Compound & Symmetry & System & Theory & Remark & Result \\
\hline
Ta & Im-3m, No. 229 & Ag_Ta at the 71° mixed 1/2⟨111⟩ dislocation, slip vector 1/2⟨111⟩ on (110), line sense along ⟨111⟩, one defect per 8.5 Å of dislocation length & PBEsol & the same calculation in r2SCAN missed its lab check & defect–dislocation binding energy, positive for attraction 0.16 eV \\
amorphous In2O3 & - & reaction In-O + H2 → In-H + H-O of one molecule with one In-O bond, at one 2.13 Å bond picked for a low transition state, with the attacked In bonded to 5 O, and the leaving O to 4 In at angles of 102°, 112° and 141° to the bond & r2SCAN on r2SCAN+rVV10 geometries & the same calculation in r2SCAN+rVV10 missed its lab check on reaction energies; a learned potential made the glass; other bonds change too; the search is unsure in glasses with a metal; reducing the cations instead may be far more favourable; includes a lasting rearrangement of the glass & energy of reaction from the separated gas molecule and glass, negative when energetically favored 0.51 eV \\